Calculated properties

Compound, Space group, Case, Method, Result, expt.
SrNaSb, #194, -, LDA, shear modulus (Hill average) 12.37 GPa; Young's modulus (Hill average) 33.02 GPa; elastic constant C11 51.39 GPa; elastic constant C12 41.77 GPa; elastic constant C13 8.98 GPa; elastic constant C33 77.60 GPa, -
ZnRb2Po2, #72, -, PET-MAD-S 1.6 (machine-learned potential), shear modulus (Hill average) 8.09 GPa; Young's modulus (Hill average) 20.88 GPa; Poisson's ratio (Hill average) 0.290; longitudinal speed of sound in a polycrystal 2.273 km/s; transverse speed of sound in a polycrystal 1.236 km/s; elastic Debye temperature 119.0 K, -
ordered SrMg0.5Cd1.5, #8, -, PET-OMat-S (machine-learned potential), shear modulus (Hill average) 10.94 GPa; Young's modulus (Hill average) 28.92 GPa; Poisson's ratio (Hill average) 0.322; longitudinal speed of sound in a polycrystal 2.921 km/s; transverse speed of sound in a polycrystal 1.497 km/s; elastic Debye temperature 159.9 K, -
Hf2PbBaO6, #225, -, SevenNet-l3i5 (machine-learned potential), shear modulus (Hill average) 90.76 GPa; Young's modulus (Hill average) 229.1 GPa; elastic constant C11 310.7 GPa; elastic constant C12 85.39 GPa; elastic constant C44 78.51 GPa; Poisson's ratio (Hill average) 0.262, -
fcc aluminum, -, -, PET-MAD-S 1.6 (machine-learned potential), shear modulus (Hill average) 31.26 GPa; Young's modulus (Hill average) 83.36 GPa; energy relative to the Pm-3n structure -109.2 meV/atom; Poisson's ratio (Hill average) 0.334; longitudinal speed of sound in a polycrystal 6.669 km/s; transverse speed of sound in a polycrystal 3.334 km/s, "shear modulus = 26 GPa (typical value), Young's modulus = 70 GPa (bulk), Poisson's ratio = 0.34 (bulk), longitudinal speed of sound = 6.42 km/s (approximate), transverse speed of sound = 3.08 km/s (mean value)"
IrNiBaSi2, #119, -, PET-OMat-S (machine-learned potential), shear modulus (Hill average) 35.64 GPa; Young's modulus (Hill average) 88.55 GPa; elastic constant C11 126.6 GPa; elastic constant C12 21.22 GPa; elastic constant C13 40.86 GPa; elastic constant C33 68.64 GPa, -
CoFeVTi, #216, -, MACE-MPA-0 (machine-learned potential), shear modulus (Hill average) 44.90 GPa; Young's modulus (Hill average) 123.2 GPa; elastic constant C11 203.0 GPa; elastic constant C12 139.8 GPa; elastic constant C44 56.84 GPa; Poisson's ratio (Hill average) 0.372, -
titanium nickel tin, #216, in the ZrNiSn lattice, r2SCAN, shear modulus (Hill average) 57.99 GPa; Young's modulus (Hill average) 141.1 GPa; elastic constant C11 162.6 GPa; elastic constant C12 43.20 GPa; elastic constant C44 56.88 GPa, "unstrained TiNiSn (half-Heusler, F-43m): shear modulus = 67.5 GPa (isotropic polycrystal, printed as c44, RUS), Young's modulus = 171.6 GPa (polycrystal, hot-pressed, RUS)"
Li5La, #216, -, PET-OMAD-S (machine-learned potential), shear modulus (Hill average) 4.23 GPa; Young's modulus (Hill average) 11.62 GPa; elastic constant C11 19.13 GPa; elastic constant C12 13.20 GPa; elastic constant C44 5.38 GPa; Poisson's ratio (Hill average) 0.372, -
AuInSnTe4, I-4, -, MACE-MPA-0 (machine-learned potential), shear modulus (Hill average) 11.01 GPa; Young's modulus (Hill average) 28.69 GPa; elastic constant C11 31.66 GPa; elastic constant C12 19.29 GPa; elastic constant C13 20.52 GPa; elastic constant C33 35.45 GPa, -
Hf3Si5Ge, #5, -, PET-MAD-S 1.6 (machine-learned potential), shear modulus (Hill average) 91.36 GPa; Young's modulus (Hill average) 222.9 GPa; Poisson's ratio (Hill average) 0.220; longitudinal speed of sound in a polycrystal 5.482 km/s; transverse speed of sound in a polycrystal 3.284 km/s; elastic Debye temperature 426.6 K, -
SnZrBa2O6, #123, -, SevenNet-l3i5 (machine-learned potential), shear modulus (Hill average) 89.27 GPa; Young's modulus (Hill average) 222.3 GPa; Poisson's ratio (Hill average) 0.245; longitudinal speed of sound in a polycrystal 6.425 km/s; transverse speed of sound in a polycrystal 3.732 km/s; elastic Debye temperature 499.5 K, -
ZrAg2SSe2, #36, -, PET-OMAD-S (machine-learned potential), shear modulus (Hill average) 8.64 GPa; Young's modulus (Hill average) 24.02 GPa; Poisson's ratio (Hill average) 0.390; longitudinal speed of sound in a polycrystal 2.902 km/s; transverse speed of sound in a polycrystal 1.234 km/s; elastic Debye temperature 143.5 K, -
HgInSbSe, R3m, -, PBEsol, shear modulus (Hill average) 17.35 GPa; Young's modulus (Hill average) 46.04 GPa; elastic constant C11 69.76 GPa; elastic constant C12 31.01 GPa; elastic constant C13 29.47 GPa; elastic constant C33 79.99 GPa, -
FePd2Ni, I4/mmm, -, EAM (force field), shear modulus (Hill average) 49.06 GPa; Young's modulus (Hill average) 134.2 GPa; elastic constant C11 213.1 GPa; elastic constant C12 141.8 GPa; elastic constant C13 156.6 GPa; elastic constant C33 188.3 GPa, -
Ta5WCo4, P4/mmm, -, PET-OMat-S (machine-learned potential), shear modulus (Hill average) 61.73 GPa; Young's modulus (Hill average) 168.1 GPa; elastic constant C11 280.5 GPa; elastic constant C12 177.5 GPa; elastic constant C13 166.4 GPa; elastic constant C33 247.7 GPa, -